{"formula": "SrNiGa", "sg": "P4/nmm", "xc": "r2SCAN", "Drude plasma energy ħΩ_p [eV]": 3.78, "root-mean-square Fermi velocity [×10⁵ m/s]": 4.18, "resistivity–mean free path product (ρλ) [×10⁻¹⁶ Ω m²]": 15.9, "lowest plasma frequency ω_p [eV]": 2.86, "largest principal value of ω_p [eV]": 4.17, "resistivity–mean free path product along the best axis [×10⁻¹⁶ Ω m²]": 13.0}
{"formula": "C6H13O3PSe", "sg": "Cc", "xc": "r²SCAN+rVV10", "computed smallest direct band-gap energy E_g,dir [eV]": 4.52}
{"formula": "Mg6AuSn", "sg": "P4/mmm, no. 123", "xc": "r2SCAN", "Fermi-level DOS including spin-orbit effects [per eV per atom]": 0.32}
{"formula": "Ga2BiAs", "sg": "P-4m2, no. 115", "xc": "r²SCAN+rVV10", "incompressibility [GPa]": 56}
{"formula": "MoPd6Zn", "sg": "P4/mmm, no. 123", "xc": "r2SCAN", "mean atomic volume [A^3/atom]": 15}
{"formula": "YNi2AsN", "sg": "Cmcm, no. 63", "xc": "r2SCAN", "N(E_F) [per eV per atom]": 0.59}
{"formula": "Y2InSn", "sg": "Amm2, no. 38", "xc": "r2SCAN", "Fermi-level DOS including spin-orbit effects [per eV per atom]": 0.68}
{"formula": "Sr7Al13", "sg": "P-3m1, no. 164", "xc": "r2SCAN", "400–700 nm absorption cross section per volume of a sphere in water in the small-particle limit [μm²/μm³]": 16, "700–1350 nm absorption cross section per volume of a sphere in water in the small-particle limit [μm²/μm³]": 5.4}
{"formula": "(AsCl4)(AsF6)", "sg": "P4/n, no. 85", "xc": "r²SCAN+rVV10", "average Bader volume of As [Å^3]": 7.9, "average Bader volume of Cl [Å^3]": 28.9, "average Bader volume of F [Å^3]": 14.9}
{"formula": "Y4PtIn", "sg": "F-43m, no. 216", "xc": "r2SCAN", "remark": "metallic, and in good metals electrons carry most of the heat", "bulk-to-shear modulus ratio": 2.30, "speed of sound (longitudinal) [km s⁻¹]": 3.93, "speed of sound (transverse waves) [km s⁻¹]": 2.06, "average elastic wave velocity v_m [km s⁻¹]": 2.31, "characteristic Debye temperature Θ [K]": 228, "amorphous limit of the lattice thermal conductivity [W/m-K]": 0.50}
{"formula": "TlMnRuO6", "sg": "P312, no. 149", "xc": "r2SCAN", "computed smallest direct band-gap energy E_g,dir [eV]": 1.01, "computed E_g (with SOC) [eV]": 0.83}
{"formula": "ZrVAl", "sg": "Amm2", "xc": "r2SCAN", "shortest V–V distance [Å]": 2.45, "shortest Al–Al distance [Å]": 2.59, "nearest-neighbour V–Al distance [Å]": 2.59, "nearest-neighbour Zr–Al distance [Å]": 3.06, "nearest-neighbour Zr–V distance [Å]": 3.06}
{"formula": "ScNi6Ge6", "sg": "Immm, no. 71", "xc": "r2SCAN", "400–700 nm absorption cross section per volume of a sphere in water in the small-particle limit [μm²/μm³]": 14, "700–1350 nm absorption cross section per volume of a sphere in water in the small-particle limit [μm²/μm³]": 5.5}
{"formula": "SrIn2P2", "sg": "R-3m, no. 166", "xc": "HSE06", "computed smallest direct band-gap energy E_g,dir [eV]": 0.93, "computed E_g (with SOC) [eV]": 0.93}
{"formula": "TiNbPd14", "sg": "P4/mmm, no. 123", "xc": "r2SCAN", "reflectivity (450 nm) [%]": 64, "reflectivity (550 nm) [%]": 65, "reflectivity (633 nm) [%]": 67, "reflectivity (650 nm) [%]": 68}
{"formula": "CrWO4", "sg": "Pc, no. 7", "xc": "r²SCAN+U", "m_e* at 19° from [101] [m_0]": 1.1, "m_e* at 13° from [10−1] [m_0]": 1.5, "m_e*[010] [m_0]": 2.9}
{"formula": "TbNiIn2", "sg": "Cmcm, no. 63", "xc": "r2SCAN", "partial DOS of Tb 5d states at E_F per eV and Tb atom": 0.70, "partial DOS of Ni 3d states at E_F per eV and Ni atom": 0.32, "partial DOS of In 5s states at E_F per eV and In atom": 0.026, "partial DOS of In 5p states at E_F per eV and In atom": 0.27}
{"formula": "K2BaS12O12", "sg": "P2/c, no. 13", "xc": "r2SCAN", "band gap pressure coefficient [meV/GPa]": -77.8, "computed band gap volume deformation potential [eV]": 1.14, "computed rate of change of the minimum vertical gap with the natural logarithm of volume [eV]": 1.06, "bulk modulus [GPa]": 14.7}
{"formula": "SrB4S7", "sg": "Pmn2_1, no. 31", "xc": "r²SCAN+SOC", "energy separation of the spin-split valence bands [meV]": 0.00, "conduction-electron spin splitting [meV]": 1}
{"formula": "Ag3GeP7", "sg": "P21/m", "xc": "r2SCAN", "average Bader volume of Ag [Å^3]": 19.8, "average Bader volume of Ge [Å^3]": 17.3, "average Bader volume of P [Å^3]": 19.2}
{"formula": "LiSrGaP2", "sg": "C2/m, no. 12", "xc": "HSE06", "computed bandgap energy [eV]": 1.4}
{"formula": "ordered Hf2.5Zr0.5N2", "sg": "C2/m, no. 12", "xc": "r2SCAN", "partial DOS of Hf 5d states at E_F per eV and Hf atom": 0.63, "partial DOS of Zr 4d states at E_F per eV and Zr atom": 0.35, "partial DOS of N 2p states at E_F per eV and N atom": 0.10}
{"formula": "α-CoSO4", "xc": "r²SCAN+U", "shear modulus of elasticity [GPa]": 43.6, "Young's modulus [GPa]": 111, "Poisson's ratio ν": 0.28, "ρ_calc [g cm⁻³]": 3.84, "bulk modulus [GPa]": 76.8, "universal elastic anisotropy index": 0.42, "expt.": "density 3.86 g/cm³ (α, 298 K, crystallographic)"}
{"formula": "Mn2N", "sg": "P4_2/mnm, no. 136", "xc": "r2SCAN", "average Bader volume of Mn [Å^3]": 11.9, "average Bader volume of N [Å^3]": 10.4}